Computed values

otherwise H-terminated Si(110), band of the antisymmetric deformation of GeH3 bonded to Si (mixed with the antisymmetric deformation of GeH3 bonded to Ge; 2 modes per cell) at the reacting site after the step Ge2H6(g) → GeH3* + GeH3* (at two bonded surface atoms (bare Si and bare Ge)), computational cell 1.3 nm² in area by r²SCAN+rVV10 (remark: the product may have lower forms) => lowest harmonic frequency in the band 875 1/cm, maximum harmonic wavenumber among the band's modes 888 1/cm
α-cristobalite SiO2(101) with 4.9 single silanols per nm², band of the C-C stretch of CH bonded to two C and Hf (mixed with the bend of CH bonded to two C and Hf; C-C stretch of CH3 bonded to C; the 3rd highest in wavenumber of 3 such; 2 modes per cell) at the reacting site after the step O-H* + Hf(MeCp)2Me(OMe) → O-Hf(MeCp)2Me* + MeOH, 1.6 nm² cell by r²SCAN+rVV10 (remark: such values missed their lab check in r2SCAN+rVV10; the product may have lower forms) => lowest harmonic frequency in the band 1261 1/cm, maximum harmonic wavenumber among the band's modes 1276 1/cm
clean (0001) surface of ruthenium, band of the C-C stretch of CH bonded to two C and Co (mixed with the bend of CH bonded to two C and Co; the higher in wavenumber of 2 such; 2 modes per cell) at the reacting site after the step CoCp(CO)2 → Co(C5H5)(CO)* + CO*, computational cell 1.0 nm² in area by r²SCAN+rVV10 (remark: such values missed their lab check in r2SCAN+rVV10; the product may have lower forms) => lowest harmonic frequency in the band 1365 1/cm, maximum harmonic wavenumber among the band's modes 1373 1/cm
β-phase Si3N4 (0001) surface with areal densities of 6.0 NH2/nm² and 6.0 NH/nm², band of the scissor of NH2 bonded to Hf and Si (mixed with the scissor of NH2 bonded to Hf; 3 modes per cell) at the reacting site after the step N-HfCl2(NH2)* + NH3 → N-HfCl(NH2)2* + HCl (earlier: HfCl4 binds at N-H and loses Cl as HCl, then NH3 replaces the grafted group's Cl with NH2, releasing HCl), computational cell 1.5 nm² in area by r²SCAN+rVV10 (remark: such values missed their lab check in r2SCAN+rVV10; the product may have lower forms) => lowest harmonic frequency in the band 1563 1/cm, maximum harmonic wavenumber among the band's modes 1594 1/cm, ν̃_harm (E ⊥ surface) 1568 1/cm, harmonic wavenumber for an electric field parallel to the surface 1575 1/cm